| Crystal | Space group | Method | Calculated electronic band gap [eV] |
|---|---|---|---|
| Cs2TaO2F5 | P1 | HSE06 | 5.44 |
| W6La4O23Te | P1 | HSE06 | 2.87 |
| GaZn2LiO4 | Pmn2_1 | an optimally tuned hybrid with spin-orbit coupling | 4.76 |
| Zn2CuSc3N | Fd-3m | r²SCAN | 0.00 |
| Al2CTe | I-42d | HSE06+D3 | 1.32 |
| W3TaCsTe2S6 | P-6m2 | HSE06 | 1.61 |
| Lu2Sr3Si3O12 | Ia-3d | r²SCAN | 3.93 |
| In2Cd29Se24S8 | P-42m | HSE06 | 1.65 |
| Sr11P6O2 | P-4m2 | HSE06 | 1.60 |
| MnZn5Sn5SiSb3As9 | P1 | r²SCANh | 0.86 |
| TaIrTi6Sr16O32 | P-1 | r²SCANh | 2.04 |
| AlTeO4H | P2_1/m | HSE06 | 4.61 |